{"formula": "Ir4Zn2GaAl", "sg": "P4/mmm", "xc": "r²SCAN", "V/N [Å³ per atom]": 14}
{"formula": "Zr18Mo8B3", "sg": "C2/m", "xc": "r²SCAN", "V/N [Å³ per atom]": 19}